Simulation summary

Compound & System & Functional & Remark & ⁵³Cr hyperfine tensor eigenvalue with the smallest absolute value [MHz] & Middle ⁵³Cr hyperfine tensor eigenvalue (ordered by absolute value) [MHz] & ⁵³Cr A-tensor principal component of largest magnitude [MHz] & Core contribution to the hyperfine constant A_iso(⁵³Cr) [MHz] \\
\hline
corundum (aluminium oxide) & chromium substituting for aluminum (Cr(Al)), charge -2, spin 5/2, about C3 symmetry, nucleus: Cr with 3 O at 2.01 Å, part of the defect and with the most spin & HSE06 & transition-metal guests' couplings missed their lab check; the orbital term is left out, and may be large & 14.3 & 14.3 & 17.6 & 47.0 \\